r²SCAN gives SiGe (Ama2) (+1.6% uniaxial strain along [100], other dimensions held) a calculated smallest direct gap of 0.662 eV.
PBE predicts that Mn7OsRu8Sn8 (I4/mmm) has a largest spin moment on one atom of 3.460 μB.
PBE predicts that Sr2ZrVO6 (P4/mmm) has a magnetic moment of 0.10 μB/atom.
PBE0 predicts that InGaAl2N4 (P-42m) (-0.5% biaxial strain in the (001) plane) has a calculated smallest direct gap of 3.852 eV.
LDA predicts that cubic perovskite CsCaCl3 (-3% biaxial strain in the (110) plane) has a lowest optical phonon at the zone centre (negative if imaginary) of 31.20 cm⁻¹.
PBE predicts that Ti2CdPb (Pmmm) (+1.5% biaxial strain in the (001) plane) has a volume of 20.3 Å³/atom.
r²SCAN gives an ultrathin sheet of HfSTe (+2.4% biaxial strain in its plane) an energy relative to the unstrained cell of 11.63 meV/atom and a mean in-plane stress, positive in tension of 1.883 N/m.
r²SCAN predicts that SnHgSeTe (Pm) has a density of states within about 0.2 eV of the Fermi level of 0.385 states/eV per atom.
PBE predicts that Zr3VC4 (Pm-3m) (+1% biaxial strain in the (110) plane) has a calculated band gap of 0.00 eV.
GFN1-xTB (tight binding) gives In3PAs2 (I-4m2) an elastic constant C44 of 21.37 GPa, a Poisson's ratio (Hill average) of 0.366, a Vickers hardness (empirical estimate) of 2.547 GPa, a longitudinal speed of sound in a polycrystal of 3.887 km/s, a transverse speed of sound in a polycrystal of 1.787 km/s and an elastic Debye temperature of 198.6 K.
LDA gives SrCaNi5Zn5 (Cmm2) (-3% uniaxial strain along [100]) a density of states within about 0.4 eV of the Fermi level of 0.516 states/eV per atom, an energy relative to the unstrained cell of 5.656 meV/atom and a uniaxial stress, positive in tension of -4.277 GPa.
PBEsol gives MoH (P4_2/mmc) a volume of 9.2 Å³/atom.
PET-OMat-S (machine-learned potential) gives Al4NPSb2 (R3m) an elastic constant C11 of -1.84 GPa, an elastic constant C12 of 126.4 GPa, an elastic constant C13 of 44.19 GPa, an elastic constant C33 of 144.5 GPa and an elastic constant C44 of 20.83 GPa.
PBEsol predicts that PtBiSb (R3) (-1.5% biaxial strain in the (0001) plane) has a volume of 23.6 Å³/atom.
PBE+U gives VTaO4 (Cmc2_1) a largest spin moment on one atom of 1.894 μB.
PBE gives hcp Al (P6_3/mmc) (+4.5% shear strain between [1-100] and [11-20]) (remark: doubtful) an energy relative to the unstrained cell of 3.078 meV/atom.